Computed values

ErPt7 (#225), (110) face / r2SCAN / E_surf 1.8 J m-2
Fe3Al2Ge (#194), (10-12) face / r2SCAN / E_surf 1.6 J m-2
double perovskite La2MgSnO6, (010) face / r2SCAN / E_surf 1.3 J m-2
Y2Ge2O7 (#11), (101) face / r²SCAN+rVV10 / E_surf 1.1 J m-2
ordered TiGe0.75Si0.25 (#11), (100) face / PBEsol / E_surf 1.7 J m-2
Hf3Ta2Ge3 (#193), (10-11) face / PBEsol / E_surf 2.3 J m-2
ordered Cd0.5Zn0.5SiAs2 (#82), (110) face / r2SCAN / E_surf 0.7 J m-2
CdInAsS (R3m), (10-14) surface / r2SCAN / E_surf 0.7 J m-2
W3Re (#225), (110) face / r2SCAN / E_surf 3.4 J m-2
ZrTi2S (#63), (112) face / r2SCAN / E_surf 1.9 J m-2
MgAg7Zn4 (#2), (001) face / r2SCAN / E_surf 0.9 J m-2
Sc4Ti3O12 (#2), (010) face / r2SCAN / E_surf 1.1 J m-2
MgIn2S4 (P4122), (100) surface / r2SCAN (remark: may be polar) / E_surf 0.7 J m-2
CeIr2B (#141), (001) face / r2SCAN / E_surf 1.4 J m-2
Y5Co2Te2 (#63), (001) face / r2SCAN / E_surf 0.5 J m-2
Tl2MnCl4 (P21/m), (011) surface / r²SCAN+rVV10 / E_surf 0.2 J m-2
AgCd2InS4 (#8), (001) face / r2SCAN / E_surf 0.4 J m-2
Na3MoN3 (#9), (11-1) face / r2SCAN / E_surf 0.8 J m-2
FeZr24W7N48 (#8), (021) face / r2SCAN / E_surf 1.0 J m-2
ScZn11Al (Imm2), (001) surface / r2SCAN / E_surf 1.1 J m-2
WFe2 Laves phase, (20-23) face / r2SCAN / E_surf 3.0 J m-2
Zr2Si (#140), (312) face / PBEsol / E_surf 2.2 J m-2
Ta2Be3 (#63), (111) face / r2SCAN / E_surf 3.2 J m-2
kesterite-type Cu2ZnSnS4, (101) face / r2SCAN (remark: may be polar) / E_surf 0.6 J m-2